- hydrolytic Si–N scission mediated by aqueous H3PO4 in a Si(NH2)F2-NHSiH3 cluster representing silicon nitride, plus 3 explicit H2O, etchant conc. 1 M, proceeding associatively: r²SCAN-D4/SMD//B3LYP-D4 (remark: this method missed its lab check; the change with temperature is unreliable; probably overstates the barrier, as another protonated group would leave first; ωB97M-V's Si-N barriers are far below those from measured etch rates) log10 k (Eyring, per bond, k in s⁻¹, 80 °C, 1 M etchant) 4.2, log10 k (Eyring, per bond, k in s⁻¹, 160 °C, 1 M etchant) 5.1
- aqueous SiH(SiH3)2-SiH3 + H2O reaction assisted by HF (Si–Si cleavage in a cluster model of silicon), 1 M etchant, +3 explicit H2O, direct reaction, no adduct formed: PBE0-D3(BJ)/SMD//B3LYP-D4 (remark: this method missed its lab check; the change with temperature is unreliable) log10 k (Eyring, per bond, k in s⁻¹, 80 °C, 1 M etchant) -11.0
- the aqueous cleavage of the Si-O bond of Si(OH)2F-OSi(OH)3 (a cluster model of SiO2) by HF with H3O⁺, 3 further explicit waters, etchant at 1 mol/L, its parts already together, associative path: ωB97M-V/C-PCM//B3LYP-D4 (remark: this method missed its lab check; the change with temperature is unreliable) log10 of the pseudo-first-order Eyring rate constant per bond in s⁻¹ at 80 °C and 1 mol/L preassociated etchant 4.6
- the aqueous cleavage of the Si-O bond of Si(OH)2F-OSiH3 (a cluster model of SiO2) by water, 3 further explicit waters, in pure water, associative path: r²SCAN-D4/SMD//B3LYP-D4 (remark: this method missed its lab check; the change with temperature is unreliable) lg(k/s⁻¹) per bond from Eyring theory in pure H2O at 80 °C 4.2, lg(k/s⁻¹) per bond from Eyring theory in pure H2O at 160 °C 4.2
- the aqueous cleavage of the Si-F bond of SiH2(SiH3)-F (a cluster model of silicon after a halogen's etch) by water, 3 further explicit waters, in pure water, associative path: LC-ωPBE-D3(BJ)/SMD//B3LYP-D4 (remark: this method missed its lab check; the change with temperature is unreliable) lg(k/s⁻¹) per bond from Eyring theory in pure H2O at 80 °C 2.4, lg(k/s⁻¹) per bond from Eyring theory in pure H2O at 160 °C 2.8
- the aqueous cleavage of the Zr-N bond of Zr(OH)3-NH2 (a cluster model of the oxidised surface of a nitride of Zr) by OH⁻, 3 further explicit waters, etchant at 1 mol/L, hydrolysis: DLPNO-CCSD(T)/CBS//B3LYP-D4 plus ωB97M-V/SMD solvation (remark: this method missed its lab check; the change with temperature is unreliable; the metal has fewer neighbors than in many solids, so may react far more easily than its film; the metal may hold too few waters; ωB97M-V's barriers on metals are below measured ones) log10 k (Eyring, per bond, k in s⁻¹, 80 °C, 1 M etchant) 6.2
- Si-N cleavage reaction in silicon nitride wet etching by aqueous OH⁻ (model cluster Si(NH2)3-NHSi(NH2)3), plus 3 explicit H2O, etchant conc. 1 M, proceeding associatively: ωB97M-V/C-PCM//B3LYP-D4 (remark: this method missed its lab check; the change with temperature is unreliable; ωB97M-V's Si-N barriers are far below those from measured etch rates) log10 k (Eyring, per bond, k in s⁻¹, 80 °C, 1 M etchant) -1.9
- HF2⁻ attack on a Si(OH)3-OSi(OH)3 cluster representing SiO2 with Si–O bond rupture in aqueous medium, 1 further explicit water, etchant at 1 mol/L, associative path: PBE0-D3(BJ)/SMD//B3LYP-D4 (remark: this method missed its lab check; the change with temperature is unreliable; with so few waters the separated reactants lie too high, so the etchant seems too reactive) log10 k (Eyring, per bond, k in s⁻¹, 80 °C, 1 M etchant) 6.2
- the aqueous cleavage of the B-O bond of B(OH)2-OSi(OH)3 (a cluster model of borosilicate glass) by two HF, 3 further explicit waters, etchant at 1 mol/L, its parts already together, associative path: LC-ωPBE-D3(BJ)/SMD//B3LYP-D4 (remark: this method missed its lab check; the change with temperature is unreliable) log10 of the pseudo-first-order Eyring rate constant per bond in s⁻¹ at 80 °C and 1 mol/L preassociated etchant 3.7
- aqueous cleavage of the Ga-O bond of Ga(OH)2(H2O)-OZn(OH)(H2O)2 (a cluster model of an oxide of In, Ga, Zn or Sn, such as IGZO or ITO) by water, extra explicit H2O: 3, medium: pure water, reaction: hydrolysis: PBE0-D3(BJ)/SMD//B3LYP-D4 (remark: this method missed its lab check; the change with temperature is unreliable; the metal has fewer neighbors than in many solids, so may react far more easily than its film; the metal may hold too few waters; ωB97M-V's barriers on metals are below measured ones; forms with a further bridge, which can be much lower, were left out) lg(k/s⁻¹) per bond from Eyring theory in pure H2O at 80 °C 5.4, lg(k/s⁻¹) per bond from Eyring theory in pure H2O at 160 °C 5.1
- aqueous cleavage of the Si-B bond of Si(OH)3-BH3⁻ (a cluster model of boron-doped silicon) by water, +3 explicit H2O, pure H2O, direct, no adduct: r²SCAN-D4/SMD//B3LYP-D4 (remark: this method missed its lab check; the change with temperature is unreliable) lg(k/s⁻¹) per bond from Eyring theory in pure H2O at 80 °C -5.0, lg(k/s⁻¹) per bond from Eyring theory in pure H2O at 160 °C -3.4
- aqueous oxidation of the Si-H bond of Si(SiH3)(CH3)(OH)-H (a cluster model of silicon with carbon) by peracetic acid, extra explicit H2O: 3, etchant: 1 mol/L, reaction type: multistep oxidation: PBE0-D3(BJ)/SMD//B3LYP-D4 (remark: this method missed its lab check; the change with temperature is unreliable; a lower path may exist) log10 k (Eyring, per bond, k in s⁻¹, 80 °C, 1 M etchant) -4.0
- aqueous cleavage of the Ge-N bond of Ge(OH)3-NHGeH3 (a cluster model of germanium oxynitride) by OH⁻, plus 3 explicit H2O, etchant conc. 1 M, proceeding associatively: PBE0-D3(BJ)/SMD//B3LYP-D4 (remark: this method missed its lab check; the change with temperature is unreliable) log10 k (Eyring, per bond, k in s⁻¹, 80 °C, 1 M etchant) 6.4
- reaction Si(OH)F2-OSiH3 + CH3COOH (aq, Si-O cleavage, SiO2 cluster model), plus 3 explicit H2O, etchant conc. 1 M, proceeding associatively: PBE0-D3(BJ)/SMD//B3LYP-D4 (remark: this method missed its lab check; the change with temperature is unreliable) log10 k (Eyring, per bond, k in s⁻¹, 80 °C, 1 M etchant) -0.1
- aqueous cleavage of the In-O bond of In(OH)2(H2O)-OSi(OH)3 (a cluster model of a silicate of In) by acid hydrolysis with H3O⁺, 1 M etchant, +3 explicit H2O, hydrolytic cleavage: r²SCAN-D4/SMD//B3LYP-D4 (remark: this method missed its lab check; the change with temperature is unreliable; the metal has fewer neighbors than in many solids, so may react far more easily than its film; the metal may hold too few waters; ωB97M-V's barriers on metals are below measured ones; forms with a further bridge, which can be much lower, were left out) log10 k (Eyring, per bond, k in s⁻¹, 80 °C, 1 M etchant) 6.8, log10 k (Eyring, per bond, k in s⁻¹, 160 °C, 1 M etchant) 7.8
- solution-phase oxidation by HO2⁻ of the Si–Si linkage in Si(OH)3–SiH3 (a cluster mimicking silicon, with water as solvent), extra explicit H2O: 6, etchant: 1 mol/L, reaction type: multistep oxidation: LC-ωPBE-D3(BJ)/SMD//B3LYP-D4 (remark: this method missed its lab check; the change with temperature is unreliable) log10 k (Eyring, per bond, k in s⁻¹, 80 °C, 1 M etchant) 2.9
- wet-etch reaction in which aqueous OH⁻ breaks the Ge-Ge bond of germanium modeled as a Ge(OH)3-GeH3 cluster, plus 3 explicit H2O, etchant conc. 1 M, proceeding associatively: r²SCAN-D4/SMD//B3LYP-D4 (remark: this method missed its lab check; the change with temperature is unreliable; ωB97M-V's barriers for Ge and SiGe are far above those from measured etch rates) log10 k (Eyring, per bond, k in s⁻¹, 80 °C, 1 M etchant) 2.2
- the aqueous cleavage of the Si-O bond of Si(CH3)(OH)2-OH (a cluster model of a low-k organosilicate) by HF with H3O⁺, 3 further explicit waters, etchant at 1 mol/L, its parts already together, associative path: ωB97M-V/C-PCM//B3LYP-D4 (remark: this method missed its lab check; the change with temperature is unreliable) log10 of the pseudo-first-order Eyring rate constant per bond in s⁻¹ at 80 °C and 1 mol/L preassociated etchant 1.1
- the aqueous oxidation of the Ge-Ge bond of GeH(GeH3)2-GeH3 (a cluster model of germanium) by HO2⁻, 3 further explicit waters, etchant at 1 mol/L, one-step oxidation: ωB97M-V/C-PCM//B3LYP-D4 (remark: this method missed its lab check; the change with temperature is unreliable; ωB97M-V's barriers for Ge and SiGe are far above those from measured etch rates) log10 k (Eyring, per bond, k in s⁻¹, 80 °C, 1 M etchant) -4.8
- aqueous cleavage of the Si-N bond of Si(SiH3)2(NH2)-NHSiH3 (a cluster model of silicon-rich nitride) by acid hydrolysis with H3O⁺, plus 3 explicit H2O, etchant conc. 1 M, proceeding associatively: ωB97M-V/C-PCM//B3LYP-D4 (remark: this method missed its lab check; the change with temperature is unreliable; ωB97M-V's Si-N barriers are far below those from measured etch rates) log10 k (Eyring, per bond, k in s⁻¹, 80 °C, 1 M etchant) 6.8, log10 k (Eyring, per bond, k in s⁻¹, 160 °C, 1 M etchant) 6.5
- hydrolysis of the Ge–H bond in the germanium cluster model GeH(GeH3)2–H in aqueous solution, +3 explicit H2O, pure H2O, direct, no adduct: PBE0-D3(BJ)/SMD//B3LYP-D4 (remark: this method missed its lab check; the change with temperature is unreliable; ωB97M-V's barriers for Ge and SiGe are far above those from measured etch rates) lg(k/s⁻¹) per bond from Eyring theory in pure H2O at 80 °C -14.8, lg(k/s⁻¹) per bond from Eyring theory in pure H2O at 160 °C -11.3
- the aqueous cleavage of the Si-Si bond of Si(OH)2F-SiH3 (a cluster model of silicon) by OH⁻, 3 further explicit waters, etchant at 1 mol/L, associative path: LC-ωPBE-D3(BJ)/SMD//B3LYP-D4 (remark: this method missed its lab check; the change with temperature is unreliable) log10 k (Eyring, per bond, k in s⁻¹, 80 °C, 1 M etchant) 5.5
- aqueous oxidation of the Si-As bond of Si(OH)3-AsH2 (a cluster model of arsenic-doped silicon) by HO2⁻, extra explicit H2O: 3, etchant: 1 mol/L, reaction type: multistep oxidation: r²SCAN-D4/SMD//B3LYP-D4 (remark: this method missed its lab check; the change with temperature is unreliable) log10 k (Eyring, per bond, k in s⁻¹, 80 °C, 1 M etchant) 7.3
- Si–O bond cleavage in Si(NH2)2(OH)-OSiH3 (silicon oxynitride cluster model) via acid hydrolysis with H3O⁺ in water, plus 3 explicit H2O, etchant conc. 1 M, proceeding associatively: PBE0-D3(BJ)/SMD//B3LYP-D4 (remark: this method missed its lab check; the change with temperature is unreliable; probably overstates the barrier, as another protonated group would leave first) log10 k (Eyring, per bond, k in s⁻¹, 80 °C, 1 M etchant) 3.5, log10 k (Eyring, per bond, k in s⁻¹, 160 °C, 1 M etchant) 5.2